Calculated properties

Task: estimate the DFT (r2SCAN) result for PdCu$_{3}$Al$_{2}$ (Fddd).
Answer: mean Bader basin volume (Pd) 21.1 Å³, mean Bader basin volume (Cu) 13.8 Å³ and mean Bader basin volume (Al) 7.4 Å³

Q: What does r2SCAN+rVV10 give for C12H13N3O5 (P-1)?
A: The mean Bader basin volume (C) is 9.6 Å³, the mean Bader basin volume (H) is 4.9 Å³, the mean Bader basin volume (O) is 15.8 Å³ and the mean Bader basin volume (N) is 10.0 Å³.

Task: estimate the r2SCAN+rVV10 result for CaMg$_{2}$At$_{6}$ (C2/m).
Answer: mean Bader basin volume (Ca) 14.7 Å³, mean Bader basin volume (Mg) 7.1 Å³ and mean Bader basin volume (At) 54.2 Å³

Task: estimate the DFT (r2SCAN) result for SrRh6Si4 (P-6m2).
Answer: mean Bader basin volume (Sr) 15.7 Å³, mean Bader basin volume (Rh) 16.8 Å³ and mean Bader basin volume (Si) 11.3 Å³

Q: What does DFT (r2SCAN) give for SmCoSi$_{3}$ (I4mm)?
A: The mean Bader basin volume (Sm) is 17.0 Å³, the mean Bader basin volume (Co) is 14.8 Å³ and the mean Bader basin volume (Si) is 15.9 Å³.

Task: estimate the DFT (r2SCAN) result for Hf$_{5}$Mn$_{4}$In (P4/mmm).
Answer: mean Bader basin volume (Hf) 16.1 Å³, mean Bader basin volume (Mn) 18.3 Å³ and mean Bader basin volume (In) 24.4 Å³

Task: estimate the r2SCAN+rVV10 result for Sn$_{3}$AsTe$_{2}$ (I4/mmm).
Answer: mean Bader basin volume (Sn) 24.5 Å³, mean Bader basin volume (As) 28.8 Å³ and mean Bader basin volume (Te) 35.3 Å³

Task: estimate the DFT (r2SCAN) result for YMg$_{4}$Cu (Cmmm).
Answer: mean Bader basin volume (Y) 18.5 Å³, mean Bader basin volume (Mg) 18.5 Å³ and mean Bader basin volume (Cu) 39.7 Å³

Task: estimate the DFT (r2SCAN) result for FeCoIrZn (F$\bar{4}$3m).
Answer: mean Bader basin volume (Fe) 10.1 Å³, mean Bader basin volume (Co) 11.4 Å³, mean Bader basin volume (Ir) 18.7 Å³ and mean Bader basin volume (Zn) 10.2 Å³

Task: estimate the DFT (r2SCAN) result for D011 nickel trialuminide.
Answer: mean Bader basin volume (Ni) 29.8 Å³ and mean Bader basin volume (Al) 9.2 Å³

Q: What does r2SCAN+rVV10 give for KMnSbSe$_{3}$ (P2$_{1}$/m)?
A: The mean Bader basin volume (K) is 21.5 Å³, the mean Bader basin volume (Mn) is 14.4 Å³, the mean Bader basin volume (Sb) is 23.4 Å³ and the mean Bader basin volume (Se) is 36.5 Å³.

Task: estimate the DFT (r2SCAN) result for uranium trioxide (UO$_{3}$) (I4$_{1}$/amd).
Answer: mean Bader basin volume (U) 14.8 Å³ and mean Bader basin volume (O) 15.1 Å³

Task: estimate the DFT (r2SCAN) result for bismuth titanate (Bi$_{4}$Ti$_{3}$O$_{12}$) (I4/mmm).
Answer: mean Bader basin volume (Bi) 17.6 Å³, mean Bader basin volume (Ti) 6.7 Å³ and mean Bader basin volume (O) 12.3 Å³

Q: What does DFT (r2SCAN) give for Zr$_{4}$RuIr$_{3}$ (I4/mmm)?
A: The mean Bader basin volume (Zr) is 12.7 Å³, the mean Bader basin volume (Ru) is 20.2 Å³ and the mean Bader basin volume (Ir) is 23.8 Å³.

Task: estimate the DFT (r2SCAN) result for SrCa3IrO6 (C2).
Answer: mean Bader basin volume (Sr) 15.7 Å³, mean Bader basin volume (Ca) 11.9 Å³, mean Bader basin volume (Ir) 11.7 Å³ and mean Bader basin volume (O) 13.8 Å³

Task: estimate the DFT (r2SCAN) result for YRhAl$_{2}$ (Cmcm).
Answer: mean Bader basin volume (Y) 15.9 Å³, mean Bader basin volume (Rh) 33.0 Å³ and mean Bader basin volume (Al) 13.2 Å³